DFT results

When a (010)-oriented GaAl₂N₃ surface [Cc] (t_film = 4.7 Å) is calculated with r2SCAN meta-GGA, the EA is 3.53 eV.
We ran r2SCAN meta-GGA on titanium substituting for scandium (8-fold site) in Sc₃Zn₂In [P4/mmm] (substituted fraction x = 1/12) (remark: doubtful) and found that its net spin magnetization integrated over the cell is 0.697 Bohr magnetons.
When a (100)-oriented ordered Cd₀.₂Zn₀.₈S surface [Imm2] (t_film = 7.7 Å) is calculated with SOGGA, the EA is 3.78 eV.
When As substituting for Ge in MgAu6Ge [P4/mmm] (1 in 4) is calculated with r²SCAN+SOC, the D(E) averaged from about 0.4 eV below to about 0.4 eV above EF is 0.333 states/eV per atom.
We ran DFT (PBEsol) on Li3NpO4 [Fmmm] and found that its unit cell dimension a is 6.277 angstrom, its unit-cell edge length b is 8.236 angstrom and its c is 12.76 angstrom.
We ran r2SCAN meta-GGA on a (001)-oriented Ta₂Ru surface [I4/mmm] (t_film = 4.8 Å) and found that its surface formation energy is 3.69 J/m^2.
When TaNi2AlGe2 [I4mm] is calculated with DFT (PBEsol), the calculated Eg is 0.00 eV.
We ran DFT-LDA on cadmium substituting for silver in MgAg₂In [Fm-3m] (substituted fraction x = 1/16) (remark: doubtful: it includes the strain energy of another functional's geometry) and found that its substitutional energy is 0.61 eV.
We ran r²SCAN+rVV10 on gallium substituting for nickel in Nb₃NiS₆ [P6₃22] (substituted fraction x = 1/4) and found that its substitutional energy is 0.10 eV.
We ran HSE06 hybrid DFT on a (11-20)-oriented ordered Zr₀.₅Ti₀.₅B₂ surface [P6/mmm] (t_film = 6.2 Å) and found that its work function φ is 4.29 eV.
When fluorine substituting for oxygen in CaRh₃O₄ [Pm-3n] (substituted fraction x = 1/16) is calculated with HSEsol, the D(E) averaged from about 0.4 eV below to about 0.4 eV above EF is 0.368 states/eV per atom.
We ran DFT-LDA on MgZrPtPd [F-43m] and found that its D(E) averaged from about 0.2 eV below to about 0.2 eV above EF is 0.627 states/eV per atom and its ⟨vF⟩ is 5.405 10⁵ m/s.
When a (110)-oriented film of Sc₂ZnGa (thickness ~9 Å, Au replacing the outermost Ga atoms) is calculated with WC, the work function φ is 3.81 eV.
We ran vdW-DF-C09 on mercury substituting for silver (8-fold site) in weberite-type Ag₂ZnAlF₇ (substituted fraction x = 1/8) (remark: doubtful) and found that its net spin magnetization integrated over the cell is 0.072 Bohr magnetons and its highest spin magnetic moment among all atomic sites is 0.035 Bohr magnetons.
We ran DFT (PBEsol) on the (010) surface of SrCa5Se6 [C2/m] (6.3 Å film) and found that its calculated Eg^dir is 1.076 eV.
When SrCaIrPtSn₄ [Amm2] is calculated with DFT (PBEsol), the formation energy is -0.69 eV atom⁻¹.
When LiFeHf₂O₆ [R3] is calculated with WC, the highest spin magnetic moment among all atomic sites is 3.968 Bohr magnetons.
When copper substituting for magnesium (11-fold site) in beta′-Mg₉Si₅ (substituted fraction x = 1/18) is calculated with MS-PBEl (remark: doubtful: it includes the strain energy of another functional's geometry), the substitutional energy is 1.06 eV.
We ran r2SCAN meta-GGA on a (11-20)-oriented La₂RhSe surface [R-3m] (t_film = 4.1 Å) (remark: doubtful: the average over energy may be far from the value at the Fermi level itself, and can even change the other way) and found that its D(E) averaged from about 0.2 eV below to about 0.2 eV above EF is 0.712 states/eV per atom.
When arsenic substituting for carbon (site 2 of 2) in AgC₂N₃ (silver dicyanamide) [Pnma] (substituted fraction x = 1/16) is calculated with OFR2 (remark: doubtful: it includes the strain energy of another functional's geometry), the substitutional energy is 1.85 eV.
We ran HSEsol on Hf₂NbTi₂C₅ [R-3m] and found that its D(E) averaged from about 0.4 eV below to about 0.4 eV above EF is 0.166 states/eV per atom.
When zirconium substituting for titanium in ordered Hf₀.₇₅Ti₀.₂₅As [P3m1] (substituted fraction x = 1/4) is calculated with DFT (PBEsol), the substitutional energy is -0.34 eV.
We ran r2SCAN meta-GGA on a neutral missing indium atom in zinc-blende indium arsenide (32-atom host supercell, In-rich regime) and found that its formation energy is 3.98 eV.
We ran HSE06 hybrid DFT on Mo2OsTe4 [P-1] and found that its electron effective mass is 0.77 m_e.
We ran DFT (PBEsol) on a neutral missing oxygen atom (next to 3 Pt) in a sheet of SnPt₂O₆ (supercell size: 27 atoms) and found that its EA is 5.86 eV.
When a (11-20)-oriented Mn₄AlC₂As surface [P-6m2] (t_film = 4.4 Å) is calculated with r2SCAN meta-GGA (remark: doubtful: the cells may be in different spin or electronic states, so their differences needn't come from the stated change), the D(E) averaged from about 0.2 eV below to about 0.2 eV above EF is 0.430 states/eV per atom, the spin polarization P close to the Fermi level is -19.12 % and the highest spin magnetic moment among all atomic sites is 2.981 Bohr magnetons.
When a (001)-oriented pyrite-type SnN₂ surface (t_film = 12.7 Å) is calculated with TASK, the VBM depth below vacuum is 3.90 eV.
When a 2D sheet of Hf₂TaS₃Te₃ [Cm] (1-layer) is calculated with HSE06+D3(BJ) (remark: doubtful), the work function φ is 4.67 eV.
When a neutral missing germanium atom in ordered Ge₀.₁₂₅Si₀.₈₇₅ [P-4m2] (supercell size: 64 atoms) is calculated with optB88-vdW, the highest spin magnetic moment among all atomic sites is 0.000 Bohr magnetons.
We ran DFT (PBEsol) on V substituting for Ti (site 3 of 3) in Mg2HfTi3O10 [Cm] (16.7% V) and found that its calculated ε(lowest unoccupied) − ε(highest occupied) is 0.444 eV.
When selenium substituting for boron in hexagonal titanium diboride (substituted fraction x = 1/16) is calculated with DFT (PBEsol), the substitutional energy is 6.28 eV.
We ran r2SCAN meta-GGA on the (110) surface of BaAs2Te2Se6 [P-1] (13.0 Å film) and found that its VBM depth below vacuum is 5.00 eV.